With transition-state theory on optB88-vdW//r2SCAN+rVV10 (no better than guessing on published processes), we obtain for the initial uptake of bis(ethylcyclopentadienyl)ruthenium with no inhibitor on clean Cu(100) vs. methylated amorphous SiO$_{2}$ as a proxy for SiOCH, with Si-CH$_{3}$ and OH densities of 2.8 and 1.4 nm⁻² (precursor pressure at the surface 10 Pa) (remark: r2SCAN+rVV10 missed its lab check on sticking probabilities; first steps on ideal surfaces, not a film's selectivity; one patch of a glass that a learned potential made; the limits are for a further step that takes 1 s or no time; the slab may have a lower form; this approach missed its lab check on selectivity; uptake on Cu(100) may be too high; uptake on SiOCH may be too high) a lower limit of log10 of the uptake rate on Cu(100) over that on SiOCH (150 °C) of 9.6 and a upper limit of log10 of the uptake rate on Cu(100) over that on SiOCH (150 °C) of 13.3.